Computed values

- monoclinic Fe3CoRh4As8 (space group Cm, no. 8): optPBE-vdW (remark: doubtful: it includes the strain energy of another functional's geometry) mixing enthalpy with respect to Pmn21 CoRhAs2 and Pmn21 FeRhAs2 -5.538 meV per atom